{"formula": "gas-phase reaction Mo(C6H6)(CO)3 → Mo(C6H6)(CO)2 + CO", "xc": "optB88-vdW//PBE0-D3(BJ)", "remark": "the same calculation in ωB97M-V missed its lab check", "reaction enthalpy ΔrH at T = 298 K [kJ mol⁻¹]": 233.5}
{"formula": "gas-phase reaction SeBr2 + NH3 → SeBr(NH2) + HBr", "xc": "CCSD(T)//PBE0-D3(BJ)", "remark": "not checked against measurements", "reaction enthalpy ΔHr at T = 298 K [kJ mol⁻¹]": 27.0}
{"formula": "gas-phase reaction of RhCl(CO)2 with CH3OH giving the oxidative-addition product RhH(CH3O)Cl(CO)2", "xc": "r²SCAN-D4//ωB97X-D3(BJ)", "remark": "the same calculation in ωB97M-V missed its lab check on transition metals' reaction enthalpies", "enthalpy change of the reaction at 298 K [kJ mol⁻¹]": 6.5}
{"formula": "gas-phase ligand-exchange reaction Ir(CH2CHCH2)(CO)3 + BH3 → IrH(CO)3 + BH2CH2CHCH2", "xc": "PW6B95-D3(BJ)//ωB97X-D3(BJ)", "remark": "not checked against measurements", "enthalpy change of the reaction at 298 K [kJ mol⁻¹]": -16.5}
{"formula": "the gas-phase reaction Co(EtCp)2 → Co + [CH3][CH2][C]1[CH][CH][CH]([CH]2[CH][CH][CH][C]2[CH2][CH3])[CH]1", "xc": "optB88-vdW//PBE0-D3(BJ)", "remark": "not checked against measurements; a ground state's spin is unsure", "reaction enthalpy ΔrH at T = 298 K [kJ mol⁻¹]": 480.5}
{"formula": "the gas-phase insertion WOCl4 + SiCl2 → WO(SiCl3)Cl3", "xc": "PW6B95-D3(BJ)//ωB97X-D3(BJ)", "remark": "the same calculation in ωB97M-V missed its lab check on transition metals' reaction enthalpies", "enthalpy change of the reaction at 298 K [kJ mol⁻¹]": -161.1}
{"formula": "gas-phase oxidative addition Rh(C2H4)2(acac) + HCl → RhH(C2H4)2(acac)Cl", "case": "acac: acetylacetonate", "xc": "PBE0-D3(BJ)//ωB97X-D3(BJ)", "remark": "the same calculation in ωB97M-V missed its lab check on transition metals' reaction enthalpies", "enthalpy change of the reaction at 298 K [kJ mol⁻¹]": -1.2}
{"formula": "gas-phase oxidative addition CoCp(CO) + CH3OH → CoH(CH3O)Cp(CO)", "xc": "r²SCAN-D4//ωB97X-D3(BJ)", "remark": "the same calculation in ωB97M-V missed its lab check on transition metals' reaction enthalpies", "enthalpy change of the reaction at 298 K [kJ mol⁻¹]": -6.4}
{"formula": "the gas-phase reaction SiH3CH3 → SiH2CH3 + H", "xc": "PBE0-D3(BJ)", "remark": "not checked against measurements", "reaction enthalpy ΔrH at T = 298 K [kJ mol⁻¹]": 368.0, "entropy change on reaction at a temperature of 298 K and a pressure of 1 bar [J/(mol K)]": 127}
{"formula": "the gas-phase oxidative addition Ir(acac)(CO) + CH3CH2I → Ir(C2H5)(acac)I(CO)", "case": "acac: acetylacetonate", "xc": "ωB97M-V//ωB97X-D3(BJ)", "remark": "this method missed its lab check on transition metals' reaction enthalpies", "enthalpy change of the reaction at 298 K [kJ mol⁻¹]": -236.3, "ΔG_rxn (100 °C, 1 bar) [kJ mol⁻¹]": -167.2, "ΔG_rxn (200 °C, 1 bar) [kJ mol⁻¹]": -147.9, "ΔG_rxn (300 °C, 1 bar) [kJ mol⁻¹]": -128.6, "ΔG_rxn (400 °C, 1 bar) [kJ mol⁻¹]": -109.4}
{"formula": "ligand-exchange reaction Ir(acac)(CO)2 + SiH2I2 → IrI(CO)2 + SiH2IOC(CH3)(CHC(CH3)(O)) in the gas phase", "case": "acac: acetylacetonate", "xc": "PW6B95-D3(BJ)//ωB97X-D3(BJ)", "remark": "not checked against measurements", "enthalpy change of the reaction at 298 K [kJ mol⁻¹]": 59.5}
{"formula": "IrH(CO)4 + N2H4 → Ir(NH2NH)(CO)4 + H2 (gas-phase protonolysis)", "xc": "PW6B95-D3(BJ)//ωB97X-D3(BJ)", "remark": "the same calculation in ωB97M-V missed its lab check on transition metals' reaction enthalpies; a species has a lower, rearranged form", "enthalpy change of the reaction at 298 K [kJ mol⁻¹]": 100.6}